Computed values

* amorphous 3:1:1 indium-gallium-zinc oxide, In atom (bonded to 6 O; 3.53 Å from the defect) at an O vacancy (charge 0; the missing O was bonded to 1 In and 2 Ga; nearest metals In at 1.5 Å, Ga at 1.6 Å, Ga at 2.4 Å, Zn at 2.7 Å and In at 3.4 Å): LAK on r²SCAN geometries (remark: such values missed their lab check, which had only other elements; a learned potential made the glass) C_Q (e²qQ/h) of ¹¹⁵In -231 MHz
* amorphous 10:1:1 indium-gallium-zinc oxide, In atom (bonded to 5 O; 3.13 Å from the defect) at interstitial H (charge -1; as a hydroxyl; nearest metals In at 2.6 Å, In at 2.6 Å, In at 2.7 Å, In at 2.8 Å and In at 3.1 Å): HSE06 on r²SCAN geometries (remark: such values missed their lab check, which had only other elements; a learned potential made the glass; it may ionize in a larger cell; metals trap two of the electrons, and in HSE06 such forms are almost never as stable as charge +1) C_Q (e²qQ/h) of ¹¹⁵In -246 MHz
* amorphous In-Zn oxide (In:Zn = 5:1), In atom (bonded to 6 O; 3.51 Å from the defect) at interstitial H (charge -1; as a hydroxyl; nearest metals Zn at 2.6 Å, In at 2.6 Å, In at 2.7 Å, In at 2.8 Å and In at 2.8 Å): LAK on r²SCAN geometries (remark: such values missed their lab check, which had only other elements; a learned potential made the glass; it may ionize in a larger cell; metals trap two of the electrons, and in HSE06 such forms are almost never as stable as charge +1; includes a lasting rearrangement of the glass) C_Q (e²qQ/h) of ¹¹⁵In -115 MHz
* amorphous 3:2:1 indium-gallium-zinc oxide, In atom (bonded to 5 O at 2.08 to 2.20 Å), non-defective cell, melt-quench realization 4: r²SCAN with semicore states (remark: such values missed their lab check, which had only other elements; a learned potential made the glass) C_Q (e²qQ/h) of ¹¹⁵In 174 MHz